Calculated properties

| crystal | symmetry | functional | result |
|---|---|---|---|
| ordered AlSI0.25Cl0.25Br0.5 | P1, #1 | HSE06+D3 | mean nearest-neighbor distance d_NN(I) 2.459 Å |
| HgCsBrI2 | P2_1/m, #11 | r2SCAN | mean nearest-neighbor distance d_NN(I) 2.750 Å |
| Fr2Li3I4Br | C2/m | r2SCAN | mean nearest-neighbor distance d_NN(I) 2.758 Å; mean nearest-neighbor distance d_NN(Br) 2.517 Å |
| CaK2I4 | C2/m, #12 | r2SCAN | mean nearest-neighbor distance d_NN(I) 3.134 Å |
| CsYIn2I2Br4 | P1 | PBEsol | mean nearest-neighbor distance d_NN(I) 3.058 Å |